Simulation summary

Calculations on Ni on the Si site in cubic Ni$_3$Si in Pm$\bar{3}$m with r2SCAN + dilute-defect thermodynamics with r2SCAN vibrations (remark: not checked against measurements; uses lower magnetic states in which it wasn't relaxed) yield a base-10 logarithm of the equilibrium number of defects per lattice site at 400 °C in the stoichiometric compound of -7.0, a log10 of the equilibrium defect concentration per lattice site at 400 °C with 0.2 at.% excess Ni of -2.7 and a log10 of the equilibrium defect concentration per lattice site at 400 °C with 0.2 at.% excess Si of -11.3.
Calculations on an Al self-interstitial in cubic AuAl$_2$ in Fm$\bar{3}$m (interstitial void site, not a split interstitial, lowest-energy configuration found) with RPBE + dilute-defect thermodynamics with r2SCAN vibrations (remark: not checked against measurements) yield a base-10 logarithm of the equilibrium number of defects per lattice site at 400 °C in the stoichiometric compound of -10.9, a log10 of the equilibrium defect concentration per lattice site at 400 °C with 0.2 at.% excess Al of -9.0 and a log10 of the equilibrium defect concentration per lattice site at 400 °C with 0.2 at.% excess Au of -12.7.
With PBEsol + dilute-defect thermodynamics with r2SCAN vibrations, we obtain for interstitial Pd in Pd2Si in P-62m (in an open site, not as a dumbbell, lowest such form found) (remark: not checked against measurements; the vibrations may not be converged with the k-points; the crystal distorts easily, so it may depend on the cell; may be far off, as the crystal is nearly unstable) a base-10 logarithm of the equilibrium number of defects per lattice site at 400 °C in the stoichiometric compound of -9.4, a log10 of the equilibrium defect concentration per lattice site at 400 °C with 0.2 at.% excess Pd of -5.8 and a log10 of the equilibrium defect concentration per lattice site at 400 °C with 0.2 at.% excess Si of -13.2.
Calculations on an Al vacancy defect in monoclinic AuAl in P2$_1$/m (site symmetry m, multiplicity 2, lowest of such forms found, monoclinic angle β = 92°) with RPBE + dilute-defect thermodynamics with r2SCAN vibrations (remark: the same calculation in r2SCAN missed its lab check on diffusion in compounds) yield a base-10 logarithm of the equilibrium number of defects per lattice site at 400 °C in the stoichiometric compound of -4.8, a log10 of the equilibrium defect concentration per lattice site at 400 °C with 0.2 at.% excess Al of -6.0 and a log10 of the equilibrium defect concentration per lattice site at 400 °C with 0.2 at.% excess Au of -2.7.
Calculations on Al vacancy in Pt2Al3 in P-3m1 (site of multiplicity 2 and symmetry 3m.) with PBEsol + dilute-defect thermodynamics with r2SCAN vibrations (remark: the same calculation in r2SCAN missed its lab check on diffusion in compounds) yield a base-10 logarithm of the equilibrium number of defects per lattice site at 400 °C in the stoichiometric compound of -16.6, a log10 of the equilibrium defect concentration per lattice site at 400 °C with 0.2 at.% excess Al of -20.4 and a log10 of the equilibrium defect concentration per lattice site at 400 °C with 0.2 at.% excess Pt of -12.4.
With PBEsol + dilute-defect thermodynamics with r2SCAN vibrations, we obtain for a Si self-interstitial in cubic CoSi$_2$ in Fm$\bar{3}$m (interstitial void site, not a split interstitial, lowest-energy configuration found) (remark: not checked against measurements; the vibrations may not be converged with the k-points) a base-10 logarithm of the equilibrium number of defects per lattice site at 400 °C in the stoichiometric compound of -18.7, a log10 of the equilibrium defect concentration per lattice site at 400 °C with 0.2 at.% excess Co of -20.5 and a log10 of the equilibrium defect concentration per lattice site at 400 °C with 0.2 at.% excess Si of -17.4.
Calculations on Ni vacancy in Ni5Al3 in Cmmm (site of multiplicity 2 and symmetry mmm, with the a axis shorter than b) with RPBE + dilute-defect thermodynamics with r2SCAN vibrations (remark: the same calculation in r2SCAN missed its lab check on diffusion in compounds) yield a base-10 logarithm of the equilibrium number of defects per lattice site at 400 °C in the stoichiometric compound of -9.8, a log10 of the equilibrium defect concentration per lattice site at 400 °C with 0.2 at.% excess Al of -9.3 and a log10 of the equilibrium defect concentration per lattice site at 400 °C with 0.2 at.% excess Ni of -10.2.
Calculations on Y on Al's site in Al3Y in P63/mmc with RPBE + dilute-defect thermodynamics with r2SCAN vibrations (remark: not checked against measurements) yield a base-10 logarithm of the equilibrium number of defects per lattice site at 400 °C in the stoichiometric compound of -16.8, a log10 of the equilibrium defect concentration per lattice site at 400 °C with 0.2 at.% excess Al of -24.4 and a log10 of the equilibrium defect concentration per lattice site at 400 °C with 0.2 at.% excess Y of -2.7.
With r2SCAN + dilute-defect thermodynamics with r2SCAN vibrations, we obtain for Al vacancy in Al3Sc in Pm-3m (remark: this method missed its lab check on diffusion in compounds) a base-10 logarithm of the equilibrium number of defects per lattice site at 400 °C in the stoichiometric compound of -9.3, a log10 of the equilibrium defect concentration per lattice site at 400 °C with 0.2 at.% excess Al of -11.7 and a log10 of the equilibrium defect concentration per lattice site at 400 °C with 0.2 at.% excess Sc of -7.1.
Calculations on a Si self-interstitial in tetragonal W$_5$Si$_3$ in I4/mcm (interstitial void site, not a split interstitial, lowest-energy configuration found) with PBEsol + dilute-defect thermodynamics with r2SCAN vibrations (remark: not checked against measurements) yield a base-10 logarithm of the equilibrium number of defects per lattice site at 400 °C in the stoichiometric compound of -34.9, a log10 of the equilibrium defect concentration per lattice site at 400 °C with 0.2 at.% excess Si of -31.2 and a log10 of the equilibrium defect concentration per lattice site at 400 °C with 0.2 at.% excess W of -36.8.
With RPBE + dilute-defect thermodynamics with r2SCAN vibrations, we obtain for an Al vacancy defect in tetragonal Al$_3$V in I4/mmm (DO22 phase, 4-fold site with -4m2 symmetry) (remark: the same calculation in r2SCAN missed its lab check on diffusion in compounds) a base-10 logarithm of the equilibrium number of defects per lattice site at 400 °C in the stoichiometric compound of -13.3, a log10 of the equilibrium defect concentration per lattice site at 400 °C with 0.2 at.% excess Al of -15.2 and a log10 of the equilibrium defect concentration per lattice site at 400 °C with 0.2 at.% excess V of -11.9.
Calculations on an Al vacancy defect in tetragonal Ru$_2$Al$_3$ in I4/mmm (site with mult. 2, site symm. 4/mmm) with r2SCAN + dilute-defect thermodynamics with r2SCAN vibrations (remark: this method missed its lab check on diffusion in compounds; uses lower magnetic states in which it wasn't relaxed) yield a base-10 logarithm of the equilibrium number of defects per lattice site at 400 °C in the stoichiometric compound of -27.3, a log10 of the equilibrium defect concentration per lattice site at 400 °C with 0.2 at.% excess Al of -32.0 and a log10 of the equilibrium defect concentration per lattice site at 400 °C with 0.2 at.% excess Ru of -22.7.